C2KNiO6 (space group No. 148) was studied in r2SCAN+U, where its elastic constant (C15) equals -8.4 GPa.
Within DFT (r2SCAN), IrSi3Y2 (space group No. 69) is found to have an electrons per atom (filled shells, Y 4d) of 2.0, a band centre from the Fermi level (filled shells, Y 4d) of -2.67 eV, an electrons per atom (filled shells, Ir 5d) of 8.2, a band centre from the Fermi level (filled shells, Ir 5d) of -2.86 eV, an electrons per atom (filled shells, Si 3p) of 3.0 and a band centre from the Fermi level (filled shells, Si 3p) of -3.52 eV.
IrLiMnO6 (space group No. 5) was studied in DFT (r2SCAN), where its hole mass (at 9° from a) equals 1.9 m_e, its hole mass (at 9° from the normal to the ab plane) equals 2.8 m_e and its hole mass (along b) equals 4.5 m_e.
N2SeU2 (space group No. 164) was studied in DFT (r2SCAN), where its reflectance (450 nm) equals 28 %, its reflectance (550 nm) equals 25 %, its reflectance (633 nm) equals 29 % and its reflectance (650 nm) equals 30 %.
Al12MgY4 (space group No. 229) was studied in DFT (r2SCAN), where its mean Bader charge (Y) equals 1.44 e, its mean Bader charge (Mg) equals 1.46 e and its mean Bader charge (Al) equals -0.60 e.
O4PtRh (space group No. 109) was studied in DFT (r2SCAN), where its field gradient Vzz (Rh) equals 5.17 ×10²¹ V/m² and its field gradient's asymmetry (Rh) equals 0.90.
Within r2SCAN+U, hexagonal perovskite Ba8CoNb6O24 is found to have an effective density of valence states at 300 K of 2.2e+20 per cm³, a distance to the next valence band of its spin of 0.01 eV and a distance to the valence top of the other spin of 0.40 eV.
CrFeV6 (space group No. 12) was studied in DFT (r2SCAN), where its states at the Fermi level per eV per atom of its element (V 3d) equals 0.72, its states at the Fermi level per eV per atom of its element (Cr 3d) equals 0.56 and its states at the Fermi level per eV per atom of its element (Fe 3d) equals 0.41.
Within DFT (r2SCAN), EuO9Ra3Ta2 (space group No. 164) is found to have a field gradient Vzz (Eu) of -9.01 ×10²¹ V/m², a field gradient's asymmetry (Eu) of 0.00, a quadrupole coupling size (Eu) of 197 MHz, a highest NQR line (Eu) of 59.0 MHz, a field gradient Vzz (Ta) of 4.70 ×10²¹ V/m² and a field gradient's asymmetry (Ta) of 0.00.
Cd2F9PbTl3 (space group No. 164) was studied in DFT (r2SCAN), where its field gradient Vzz (Pb) equals -14.4 ×10²¹ V/m², its field gradient's asymmetry (Pb) equals 0.00, its field gradient Vzz (Cd) equals 2.37 ×10²¹ V/m² and its field gradient's asymmetry (Cd) equals 0.00.
Within DFT (r2SCAN), Ga3RhY2 (space group No. 194) is found to have a mean Bader charge (Y) of 1.50 e, a mean Bader charge (Rh) of -1.37 e and a mean Bader charge (Ga) of -0.55 e.
BiLi3O6Zn2 (space group No. 12) was studied in DFT (r2SCAN), where its nearest neighbours (Bi–O) equals 2.10 Å, its nearest neighbours (Zn–O) equals 2.12 Å and its nearest neighbours (Li–O) equals 2.14 Å.
Within DFT (r2SCAN), GeIr3La2 (space group No. 166) is found to have a plasma frequency of 4.43 eV, a rms Fermi velocity of 5.01 ×10⁵ m/s, a resistivity times mean free path of 13.3 ×10⁻¹⁶ Ω m², a lowest plasma frequency of 3.94 eV, a highest plasma frequency of 5.27 eV and a resistivity times mean free path along best axis of 10.0 ×10⁻¹⁶ Ω m².
Ge3La2Ni (space group No. 25) was studied in DFT (r2SCAN), where its electrons per atom (filled shells, La 5d) equals 2.1, its band centre from the Fermi level (filled shells, La 5d) equals -2.42 eV, its electrons per atom (filled shells, La 4f) equals 0.2, its band centre from the Fermi level (filled shells, La 4f) equals -1.72 eV, its electrons per atom (filled shells, Ni 3d) equals 8.9 and its band centre from the Fermi level (filled shells, Ni 3d) equals -1.86 eV.
orthorhombic perovskite O3PbRu (space group No. 62) was studied in DFT (r2SCAN), where its volume equals 12 Å³/atom.
BaMg3Ag (space group P63/mmc) was studied in DFT (r2SCAN), where its colour CIELAB (L*) equals 81, its colour CIELAB (a*) equals 0.00, its colour CIELAB (b*) equals 2 and its colour CIELAB (C*) equals 2.